{"compound": "TiCuNiAl", "space_group": "P4mm, #99", "method": "WC", "net magnetic moment μ [μB/atom]": 0.03}
{"compound": "PtIrCo", "space_group": "P3m1, #156", "method": "DFT (r2SCAN)", "remark": "not the ground state", "net magnetic moment μ [μB/atom]": 0.91}
{"compound": "Ti2CuRuNi2Al2", "space_group": "P4mm, #99", "system": "1:1 superlattice", "method": "WC", "net magnetic moment μ [μB/atom]": 0.04}
{"compound": "Fe4Co", "space_group": "I4/m", "method": "DFT (PBEsol)", "net magnetic moment μ [μB/atom]": 2.28}